Calculated properties

| Crystal | Symmetry | Functional | Formation enthalpy [eV per atom] |
|---|---|---|---|
| trigonal Hf$_2$TeO$_6$ | P-31m, trigonal | r2SCAN+rVV10 | -2.76 |
| tetragonal Sn$_3$As$_4$ | I-42m, tetragonal | r2SCAN+rVV10 | -0.07 |